First-principles data

Task: estimate the LAK result for orthorhombic SnTi3O8 (#21) (remark: doubtful: it includes the strain energy of another functional's geometry).
Answer: alloy formation enthalpy from the I41/amd parent compounds TiO2 and SnO2 16.52 meV per atom

Q: What does LDA give for orthorhombic NaKRbF3 (#44) (remark: doubtful: it includes the strain energy of another functional's geometry)?
A: The alloy formation enthalpy from the Immm parent compounds RbNa2F3 and RbK2F3 is 25.08 meV per atom.

Task: estimate the PBEsol result for rhombohedral SnKAs (#160).
Answer: minimum optical phonon frequency ω_min at the Γ point (imaginary modes negative) 83.51 cm-1

Task: estimate the PBEsol result for monoclinic SbTe2 (#12) (in the AsTe2 lattice) (remark: without LO-TO splitting).
Answer: highest optical phonon frequency at Γ 162 cm-1